First-principles data

When TiCl2(ads) → TiCl(ads) + Cl(ads) on Ti5Si3(0001) with mixed Si/Ti termination is calculated with rev-vdW-DF2, the transition-state Ti–Cl bond length for the bond being broken is 2.83 Å, the rigid-slab imaginary frequency at the first-order saddle point, given as a positive number is 84 1/cm, the net Bader charge of the adsorbate at the transition state is -0.24 e and the ZPE difference between transition state and initial state is -0.01 eV.